DFT results

Fe15 Si1 [Pm3̄m], neutral vacancy on the Fe sublattice (site 2 of 4), 32-site supercell by r²SCAN+rVV10 → density of states within about 0.4 eV of the Fermi level 0.615 states/eV per atom, spin polarisation near the Fermi level -47.07 %, net spin moment of the cell 75.95 μB, largest spin moment on one atom 2.936 μB
Fe2 Ge2 Y1(100) slab [I4/mmm], 7.9 Å slab by optB88-vdW → density of states within about 0.2 eV of the Fermi level 0.724 states/eV per atom, spin polarisation near the Fermi level -17.69 %, largest spin moment on one atom 1.866 μB
Cu7 Zn2(101̄0) slab [P6̄2m], 12.0 Å slab by GAM → density of states within about 0.2 eV of the Fermi level 0.347 states/eV per atom
YAu2 [I4/mmm], In substituting for Au, 1 in 18 by r²SCAN+D3(BJ)+SOC → density of states within about 0.4 eV of the Fermi level 0.338 states/eV per atom
L12 Ni₃Fe [Pm3̄m] by HSE06 → density of states within about 0.4 eV of the Fermi level 0.257 states/eV per atom, spin polarisation near the Fermi level -16.20 %, largest spin moment on one atom 3.529 μB; vs experimental value: ordered moment = 2.99 μB (Cu3Au type, for Fe, ordered state)
wolframite-type GaTaO₄, Ag on the Ta site, 1 of 8 replaced by SevenNet-l3i5 (machine-learned potential) → substitution energy 12.8 eV
Cu1 Pd3 Y4 [Pmm2], Sr on the Y site (next to 7 Pd), 1 of 16 replaced by HSE06 → substitution energy 1.0 eV
Mg1 Sc1 Y2, (110)-oriented slab, ~7 Å thick by r2SCAN → density of states within about 0.2 eV of the Fermi level 1.844 states/eV per atom
La1 O4 V1 [P2₁/c], Ru on the vanadium site, 1 of 4 replaced by PBEsol+SOC → net spin moment of the cell 0.984 μB, largest spin moment on one atom 0.592 μB, largest orbital moment on one atom, in size 0.054 μB
CsI2Br [Pnma] by r²SCAN+SOC (remark: doubtful: it includes the strain energy of another functional's geometry) → energy of formation -1.2 eV/atom
Ca1 O4 W1 [P2/c] by PBEsol → mean distance from Ca to its 8 nearest neighbours 2.491 Å
ordered Zr₀.₅Ti₀.₅Se₂ [P2/m], Hf on the Zr site, 1 of 4 replaced by HSE06+D3(BJ) → density of states within about 0.4 eV of the Fermi level 0.086 states/eV per atom
B1 Pt1, (100)-oriented slab, thickness ≈ 8 Å, Co substituted for the outermost Pt by r2SCAN → density of states within about 0.2 eV of the Fermi level 0.402 states/eV per atom, spin polarisation near the Fermi level -26.69 %, largest spin moment on one atom 1.536 μB
Ca1 N4 Sr1 Ti2 [P4mm] by LDA → calculated widest gap near the Fermi level 0.709 eV, calculated gap between filled and empty levels 0.709 eV
Ni3 Ru2 Si5 [Cmmm] by LDA → calculated band gap 0.0 eV
Cu3 Ni1 Pd1 Sc1 [R3m] by r2SCAN → energy of formation -0.4 eV/atom